{"formula": "Ta₃N₅ glass", "case": "reaction Ta-N + NH3 → Ta-NH2 + H-N of one molecule with one Ta-N bond, at one 1.97 Å bond picked for a low transition state, with the attacked Ta bonded to 5 N, and the leaving N to 3 Ta at angles of 100° and 135° to the bond", "xc": "r2SCAN+rVV10", "remark": "a learned potential made the glass; other bonds change too; the attacked bond doesn't fully break", "zero-point energy correction to the transition-state energy relative to the free gas and the empty glass [eV]": -0.01, "zero-point vibrational energy correction to the reaction energy (isolated molecule and bare glass as reactants) [eV]": 0.14}
{"formula": "amorphous Y2O3", "case": "reaction Y-O + NH3 → Y-NH2 + H-O of one molecule with one Y-O bond, at one 2.19 Å bond picked for a low transition state, with the attacked Y bonded to 6 O, and the leaving O to 3 Y at angles of 113° and 124° to the bond", "xc": "r2SCAN+rVV10", "remark": "a learned potential made the glass; other bonds change too; the attacked bond doesn't fully break; includes a lasting rearrangement of the glass", "zero-point energy correction to the transition-state energy relative to the free gas and the empty glass [eV]": -0.03, "zero-point vibrational energy correction to the reaction energy (isolated molecule and bare glass as reactants) [eV]": 0.05}
{"formula": "GeSe₂ glass", "case": "reaction Se-Se + CH3OH → Se-OCH3 + H-Se of one molecule with one Se-Se bond, at one 2.36 Å bond picked for a low transition state, with the attacked Se bonded to 1 Ge and 1 Se, and the leaving Se to 1 Se and 1 Ge at an angle of 101° to the bond", "xc": "r2SCAN+rVV10", "remark": "a learned potential made the glass; a higher saddle may lie on the way", "zero-point energy correction to the transition-state energy relative to the free gas and the empty glass [eV]": -0.10}
{"formula": "amorphous As2Se3", "case": "reaction As-Se + HCl → As-Cl + H-Se of one molecule with one As-Se bond, at one 2.41 Å bond picked as typical, with the attacked As bonded to 3 Se, and the leaving Se to 2 As at an angle of 93° to the bond", "xc": "r2SCAN+rVV10", "remark": "a learned potential made the glass; the highest of 2 saddles", "zero-point energy correction to the transition-state energy relative to the free gas and the empty glass [eV]": -0.03}
{"formula": "Hf₂Si₂O₅N₂ glass", "case": "reaction Hf-O + H2 → Hf-H + H-O of one molecule with one Hf-O bond, at one 2.17 Å bond picked as typical, with the attacked Hf bonded to 6 O and 1 N, and the leaving O to 1 Si and 2 Hf at angles of 98° and 121° to the bond", "xc": "r2SCAN+rVV10", "remark": "a learned potential made the glass; other bonds change too; the attacked bond doesn't fully break", "zero-point energy correction to the transition-state energy relative to the free gas and the empty glass [eV]": 0.14, "zero-point vibrational energy correction to the reaction energy (isolated molecule and bare glass as reactants) [eV]": 0.26}
{"formula": "SrTiO₃ glass", "case": "reaction Ti-O + H2 → Ti-H + H-O of one molecule with one Ti-O bond, at one 1.8 Å bond picked as typical, with the attacked Ti bonded to 4 O, and the leaving O to 1 Ti and 4 Sr at angles of 83°, 86°, 106° and 120° to the bond", "xc": "r2SCAN+rVV10", "remark": "a learned potential made the glass; other bonds change too; reducing the cations instead may be far more favourable; the attacked bond doesn't fully break", "zero-point energy correction to the transition-state energy relative to the free gas and the empty glass [eV]": 0.10, "zero-point vibrational energy correction to the reaction energy (isolated molecule and bare glass as reactants) [eV]": 0.23}
{"formula": "hydrogenated amorphous silicon carbide (SiC:H) with 42% H (modelled as Si40C44H60)", "case": "reaction Si-Si + HBr → Si-Br + H-Si of one molecule with one Si-Si bond, at one 2.31 Å bond picked as typical, with the attacked Si bonded to 1 H, 2 C and 1 Si, and the leaving Si to 2 C and 2 Si at angles of 103°, 113° and 114° to the bond", "xc": "r2SCAN+rVV10", "remark": "the glass is a bond-switching model; other bonds change too; the highest of 2 saddles", "zero-point energy correction to the transition-state energy relative to the free gas and the empty glass [eV]": -0.01}
{"formula": "GeSe glass", "case": "reaction Ge-Se + H2O → Ge-OH + H-Se of one molecule with one Ge-Se bond, at one 2.43 Å bond picked for a low transition state, with the attacked Ge bonded to 2 Se and 2 Ge, and the leaving Se to 2 Ge at an angle of 94° to the bond", "xc": "r2SCAN+rVV10", "remark": "a learned potential made the glass; the highest of 2 saddles", "zero-point energy correction to the transition-state energy relative to the free gas and the empty glass [eV]": -0.06}
{"formula": "amorphous La2Hf2O7", "case": "reaction Hf-O + NH3 → Hf-NH2 + H-O of one molecule with one Hf-O bond, at one 1.99 Å bond picked for a low product, with the attacked Hf bonded to 5 O, and the leaving O to 2 Hf and 2 La at angles of 95°, 124° and 127° to the bond", "xc": "r2SCAN+rVV10", "remark": "a learned potential made the glass; other bonds change too; the attacked bond doesn't fully break; a higher saddle may lie on the way", "zero-point energy correction to the transition-state energy relative to the free gas and the empty glass [eV]": 0.00}
{"formula": "a-SiO₂ surface, F surface density 4.1 nm⁻²", "case": "etch step (*O)SiF3 + Cl(g) → *O• + SiClF3(g) (Cl• breaking the last Si-O back bond, from the Si side; once the site has reacted with 2 HF), at a site where one Si atom starts bonded to F at 1.56, F at 1.57, F at 1.57, O at 1.60 Å, 1.45 nm² cell", "xc": "r2SCAN+rVV10", "remark": "one patch of a glass that a learned potential made; one site of one small amorphous model; the surface is metastable, as it has a lower form; without the halogen atom's spin-orbit coupling", "zero-point vibrational energy correction to the TS energy, with separated reactants as the zero of energy [eV]": -0.03, "ΔZPE_ads (before reaction) [eV]": 0.01, "ΔE_ZPE for the reaction, from isolated reactants to isolated products [eV]": -0.04}
{"formula": "a-Si:H supercell of composition H₁₂Si₁₀₈ (hydrogen atomic fraction 10%)", "case": "reaction Si-Si + CH3OH → Si-OCH3 + H-Si of one molecule with one Si-Si bond, at one 2.36 Å bond picked as typical, with the attacked Si bonded to 4 Si, and the leaving Si to 4 Si at angles of 88°, 102° and 111° to the bond", "xc": "r2SCAN+rVV10", "remark": "a learned potential made the glass; some cells of the glass have a lower form; the highest of 3 saddles", "zero-point energy correction to the transition-state energy relative to the free gas and the empty glass [eV]": -0.09}
{"formula": "HfSiO₄ glass", "case": "reaction Si-O + CH3OH → Si-OCH3 + H-O of one molecule with one Si-O bond, at one 1.59 Å bond picked for a low product, with the attacked Si bonded to 4 O, and the leaving O to 1 Si and 1 Hf at an angle of 103° to the bond", "xc": "r2SCAN+rVV10", "remark": "a learned potential made the glass; leaves out any barrier to the bond's final parting", "zero-point energy correction to the transition-state energy relative to the free gas and the empty glass [eV]": 0.01}